Formula, System, Method, Remark, "Vacuum-level shift ΔE_vac from the unmodified surface, with the slab-interior potential as reference [eV]"
silanol-terminated α-cristobalite SiO2(101) (4.9 single silanols/nm²) with 3.7 OH/nm² replaced by Cl, 1.63 nm² cell, HSE06//r2SCAN+rVV10, -, 0.50
"initially bare Si(100), with buckled dimers (p(2×2)), after adsorbing 1.7 HF per nm²", 1.18 nm² cell, r2SCAN+rVV10, this method missed its lab check on level shifts, 0.19
hydroxylated m-HfO2(-111) (2.3 terminal and 2.3 bridging OH nm⁻²) after exchange of 4.6 OH nm⁻² for Br, 1.31 nm² cell, RPBE//r2SCAN+rVV10, -, 1.11
"a rearranged form of amorphous Al2O3 with OH, after adsorbing 5.4 HCl per nm²", 1.11 nm² cell, RPBE//r2SCAN+rVV10, "a rebuilt layer, which a real surface needn't reach; one patch of a glass that a learned potential made", 1.71
originally pristine β-phase Si3N4(10-10) surface that has adsorbed 1.5 HCl per square nanometer, 1.32 nm² cell, HSE06//r2SCAN+rVV10, "a rebuilt layer, which a real surface needn't reach", -0.43
"AlN(10-10), with one NH2 on each top Al and one H on each top N, after adsorbing 2.2 HCl per nm²", 0.93 nm² cell, rev-vdW-DF2//r2SCAN+rVV10, -, 1.21